Calculated properties

formula, space group, system, theory, remark, result
Cd₅Zn₂Te₇, R3m, "neutral interstitial tellurium (Teᵢ), 42-atom simulation cell", HISS, -, calculated widest gap in the density of states around EF 1.520 eV; calculated occupied-unoccupied gap 1.520 eV
thortveitite (scandium pyrosilicate), -, -, DSH, -, calculated widest gap in the density of states around EF 8.607 eV; calculated occupied-unoccupied gap 8.607 eV
Ba2Nb2O7, Cmc21, "Zr substituting for Nb (6-fold site), 1 in 8", HISS, doubtful, calculated widest gap in the density of states around EF 2.709 eV
SnGe₁₁, P31m, -, HISS, -, calculated widest gap in the density of states around EF 0.720 eV; calculated occupied-unoccupied gap 0.720 eV
ZrTi₂Sn₂Se₁₀, -, "substitutional gallium impurity at the tin site (Ga_Sn) in a sheet, 1/6 substitution", HSE06, -, calculated widest gap in the density of states around EF 0.759 eV; calculated occupied-unoccupied gap 0.000 eV
orthorhombic CaZrO3, Pnma, -, LDA (VWN), -, calculated widest gap in the density of states around EF 3.978 eV; calculated occupied-unoccupied gap 3.978 eV
Cd₆S₂Se₃Te, Cm, -, r2SCAN+D4, -, calculated widest gap in the density of states around EF 0.814 eV; calculated occupied-unoccupied gap 0.814 eV
Ga7AlTe3Se5, P3m1, "Cl substituting for Se (site 4 of 5), 6.67% Cl", HSE06+D3(BJ), -, calculated widest gap in the density of states around EF 1.007 eV; max. atomic spin moment ms 0.093 Bohr magnetons